DFT results

## bare Mo(110), reaction TaCl5 → TaCl4* + Cl* at a full inhibitor layer of (dimethylamino)trimethylsilane (bound by SiMe3(NMe2) → SiC5H14N* + ½ H2; 2.0 per nm²), 1.54 nm² cell
r²SCAN+rVV10 results
remark: not checked against measurements; the inhibitors move aside, over an unknown barrier; the top may be a constrained point on the way into the layer
transition-state energy (relative to the separated reactants): -0.94 eV

## amorphous Si3N4 with 4.3 NH2 and 4.3 NH per nm², reaction N-H* + Ru(EtCp)2 → N-Ru(EtCp)* + EtCpH (Ru(EtCp)2 = bis(ethylcyclopentadienyl)ruthenium) at a full inhibitor layer of HCOOH (bound by HCOOH + NH2* → CHO2* + NH3; 4.3 per nm²), less one molecule per cell,, 1.16 nm² cell
rev-vdW-DF2//r²SCAN+rVV10 results
remark: not checked against measurements; an unconfirmed saddle; its edge-sharing tetrahedra may be unusually reactive; one patch of a glass that a learned potential made; the slab has a lower form
transition-state energy (relative to the separated reactants): 2.03 eV
shift of the transition-state energy by the inhibitor (inhibited less uninhibited surface, each at its best site): 0.41 eV

## Ru (0001), bare, reaction HfCp(NMe2)3 → C11H22HfN3* + H* (by C-H scission; HfCp(NMe2)3 = (cyclopentadienyl)tris(dimethylamido)hafnium) at a full inhibitor layer of thiophene (bound by thiophene → C4H4S*; 2.5 per nm²), less one molecule per cell,, surface cell area 1.57 nm²
rev-vdW-DF2//r²SCAN+rVV10 results
remark: not checked against measurements
transition-state energy (relative to the separated reactants): -0.57 eV
activation barrier (from the adsorbed state): 0.40 eV
shift of the transition-state energy by the inhibitor (inhibited less uninhibited surface, each at its best site): 1.77 eV
reaction energy (from the separated reactants to the adsorbed products): -0.85 eV

## amorphous SiO2 with 4.1 OH/nm², reaction O-H* + Hf(NMe2)4 → O-Hf(NMe2)3* + HNMe2 (Hf(NMe2)4 = tetrakis(dimethylamido)hafnium) at a full inhibitor layer of benzotriazole (bound by benzotriazole + OH* → C6H4N3* + H2O; 2.1 per nm²), less one molecule per cell,, surface cell area 1.45 nm²
optB88-vdW//r²SCAN+rVV10 results
remark: not checked against measurements; one patch of a glass that a learned potential made; the reference layer relaxed to a lower form; the slab has a lower form
transition-state energy (relative to the separated reactants): -0.79 eV
activation barrier (from the adsorbed state): 0.36 eV
reaction energy (from the separated reactants to the adsorbed products): -2.58 eV
reaction energy (from the separated reactants to the separated products): -1.65 eV